First-principles data

The (11-20) surface of RhCo5Ni (space group R3m) (3.8 Å film) was studied in GGA-PBEsol, where its average nearest-neighbour interatomic distance equals 2.315 Å, its film thickness t from the outermost nuclear positions equals 2.545 Å and its shortest interatomic distance d_min equals 2.217 Å. The (010) surface of Zr6IrCu5 (space group Cmmm) (13.6 Å film) was studied in r²SCAN, where its average nearest-neighbour interatomic distance equals 2.691 Å, its film thickness t from the outermost nuclear positions equals 11.68 Å and its shortest interatomic distance d_min equals 2.670 Å. The (11-20) surface of MgCdZnSe3 (space group P3m1) (8.3 Å film) was studied in HSE, where its average nearest-neighbour interatomic distance equals 2.486 Å, its film thickness t from the outermost nuclear positions equals 6.917 Å and its shortest interatomic distance d_min equals 2.401 Å. Within r²SCAN, the (100) surface of HfTa2Nb2C5 (space group C2/m) (10.6 Å film) is found to have an average nearest-neighbour interatomic distance of 2.123 Å, a film thickness t from the outermost nuclear positions of 10.00 Å and a shortest interatomic distance d_min of 1.994 Å. Within r²SCAN, the (001) surface of CoAg2Cu2 (space group I4/mmm) (9.0 Å film) is found to have an average nearest-neighbour interatomic distance of 2.588 Å, a film thickness t from the outermost nuclear positions of 6.861 Å and a shortest interatomic distance d_min of 2.513 Å. A (111) film of Rb2ZrBr6 (around 12 Å in thickness, indices relative to the ordered structure's axes, outermost Rb exchanged for K) was studied in GGA-PBEsol, where its average nearest-neighbour interatomic distance equals 2.819 Å, its out-of-plane distance between the outermost atoms equals 9.166 Å and its distance from a substituted site to the nearest host atom in the film equals 3.337 Å. Within GGA-PBEsol, a (110) film of Hf3MoRu2 (about 11 Å thick, with Fe for the outermost Ru) is found to have an average nearest-neighbour interatomic distance of 2.703 Å, an out-of-plane distance between the outermost atoms of 9.043 Å and a distance from a substituted site to the nearest host atom in the film of 2.597 Å. A (100) film of RuRh4Pt4 (around 8 Å in thickness, indices relative to the ordered structure's axes, outermost Pt exchanged for Pd) was studied in GGA-PBEsol, where its average nearest-neighbour interatomic distance equals 2.602 Å, its out-of-plane distance between the outermost atoms equals 6.650 Å and its distance from a substituted site to the nearest host atom in the film equals 2.695 Å. the (11-20) InGa4P2Sb3 surface (space group No. 160) (4.2 Å thick) was studied in r²SCAN, where its average nearest-neighbour interatomic distance equals 2.443 Å, its film thickness t from the outermost nuclear positions equals 2.898 Å and its shortest interatomic distance d_min equals 2.289 Å. The (101) surface of Sc3Ru2Al (space group P4/mmm) (12.3 Å film) was studied in r²SCAN, where its average nearest-neighbour interatomic distance equals 2.680 Å, its film thickness t from the outermost nuclear positions equals 10.99 Å and its shortest interatomic distance d_min equals 2.554 Å. The (100) surface of TiTaCu (space group P4/nmm) (8.0 Å film) was studied in r²SCAN, where its average nearest-neighbour interatomic distance equals 2.608 Å, its film thickness t from the outermost nuclear positions equals 6.169 Å and its shortest interatomic distance d_min equals 2.493 Å. Within r²SCAN, the (1 0 1) PtPd3Au2 surface (space group No. 123) (13.6 Å thick) is found to have an average nearest-neighbour interatomic distance of 2.751 Å, a film thickness t from the outermost nuclear positions of 12.75 Å and a shortest interatomic distance d_min of 2.659 Å. The (0001) surface of Ru4Co (space group R-3m) (10.6 Å film) was studied in GGA-PBEsol, where its average nearest-neighbour interatomic distance equals 2.572 Å, its film thickness t from the outermost nuclear positions equals 8.292 Å and its shortest interatomic distance d_min equals 2.572 Å. The (110) surface of VRh3Ga2 (space group P4/mmm) (8.0 Å film) was studied in r²SCAN, where its average nearest-neighbour interatomic distance equals 2.534 Å, its film thickness t from the outermost nuclear positions equals 6.570 Å and its shortest interatomic distance d_min equals 2.434 Å. A (110) film of YScIrZn (approximately 10 Å thick, with Lu on the outermost Sc sites) was studied in GGA-PBEsol, where its average nearest-neighbour interatomic distance equals 2.752 Å, its out-of-plane distance between the outermost atoms equals 7.675 Å and its distance from a substituted site to the nearest host atom in the film equals 2.817 Å. the (0001) Mg2RuIn surface (space group No. 194) (4.2 Å thick) was studied in r²SCAN, where its average nearest-neighbour interatomic distance equals 2.741 Å, its film thickness t from the outermost nuclear positions equals 2.815 Å and its shortest interatomic distance d_min equals 2.668 Å.